{"compound": "Ge2SiH", "space_group": "R-3m", "method": "r2SCAN+rVV10", "volume [Å³ per atom]": 18.6}
{"compound": "YIn2Te", "space_group": "P4/mmm", "method": "r2SCAN+rVV10", "width of the hyperbolic range of photon energy [eV]": 0.00, "chroma C*": 3, "lightness L*": 88, "redness a*": 0.00, "yellowness b*": 3, "least plasma energy over polarisations [eV]": 2.92}
{"compound": "YCBr", "space_group": "C2/m", "method": "r2SCAN+rVV10", "spin polarisation of the current, negative for the minority spin [%]": 0.0, "root-mean-square Fermi velocity [10⁵ m/s]": 7.08, "resistivity times mean free path [10⁻¹⁶ Ω m²]": 25.6, "resistivity times mean free path, along the best axis [10⁻¹⁶ Ω m²]": 13.6, "highest plasma frequency of any direction [eV]": 5.25, "mean plasma frequency within the layers [eV]": 4.65}
{"compound": "vanadia (V2O5)", "space_group": "Pmna", "method": "r2SCAN+rVV10", "energy of formation [eV per atom]": -2.47, "lab value": "V2O5 (Pmmn): formation enthalpy -373 kcal/mol, or -2.31 eV/atom (298 K)"}
{"compound": "silver antimony selenide (AgSbSe2)", "space_group": "Fd-3m", "method": "r2SCAN", "mean electron mass [electron masses]": 0.19}
{"compound": "HfGeTe4", "space_group": "Pmn2_1", "method": "G₀W₀@r2SCAN (with r2SCAN's spin-orbit coupling added)", "calculated least direct gap by G0W0 with spin-orbit coupling [eV]": 1.10, "calculated excess of the least direct gap over the band gap by G0W0 with spin-orbit coupling [eV]": 0.06}
{"compound": "Mg2PdAg", "space_group": "Fm-3m", "system": "wavelength: 633, thickness: 10", "method": "PBEsol", "yellowness b*": -1, "chroma C*": 16, "share of sunlight that a flat surface absorbs [%]": 19, "transmittance of daylight through a film 10 nm thick [%]": 47, "width of the hyperbolic range of photon energy [eV]": 0.00, "contrast of the reflectance between polarisations at 633 nm [points]": 0}
{"compound": "C4H2N2", "space_group": "P-1", "method": "HSE06+D3", "net moment [μB per atom]": 0.00}